We ran ωB97M(2)//PBE0-D3(BJ) on the gas-phase reaction Al2(N(CH3)2)6 → 2 Al(N(CH3)2)3 (remark: not checked against measurements) and found that its dissociation enthalpy at 298 K is 196.7 kJ/mol.
We ran r²SCAN-D4//PBE0-D3(BJ) on the gas-phase reaction [InMe2(NMe2)]2 → 2 InMe2(NMe2) (remark: not checked against measurements) and found that its dissociation enthalpy at 298 K is 196.2 kJ/mol.